formula & method & remark & closest C(ads)–Al(surf) contact [Å] & closest C(ads)–Cu(surf) contact [Å] & r$_{max}$(C–C), adsorbate-internal bonds [Å] & longest C-H bond length in the adsorbate [Å] \\
\hline
CH$_{2}$CHCHC* on Al/Cu-terminated θ-CuAl$_{2}$(101) & rev-vdW-DF2 & the surface itself rearranges & 1.99 & 2.29 & 1.49 & 1.11 \\